## MnCo$_{2}$Al (Fm$\bar{3}$m), (001) in-plane biaxial strain of +0.75%
LDA results
orbital moment of the most magnetic element: 0.026 μB

## Ca$_{2}$PbO$_{3}$ (P$\bar{3}$m1)
HSE06 results
remark: doubtful
mean electron mass: 0.95 m_e

## BaVCoP$_{2}$ (I$\bar{4}$m2)
r2SCAN results
volume: 19.3 Å³/atom

## MgZnIn$_{4}$Se$_{8}$ (R3m)
r2SCAN results
mean electron mass: 0.07 m_e

## La$_{3}$AuGa$_{5}$ (P$\bar{6}$2m)
PBEsol results
volume: 22.4 Å³/atom

## MnFe$_{2}$SiGe (P2/m)
PBEsol results
volume: 12.3 Å³/atom

## C$_{4}$H$_{12}$F$_{4}$O$_{2}$Te$_{2}$Pb$_{2}$ (P$\bar{1}$), under 4.5 GPa pressure
r2SCAN+rVV10 results
volume: 10.1 Å³/atom

## ScAlSi$_{2}$ (P$\bar{3}$m1), lattice parameters set to LaAlSi$_{2}$ values
PBEsol results
remark: doubtful
density of states within about 0.2 eV of the Fermi level: 0.386 states/eV per atom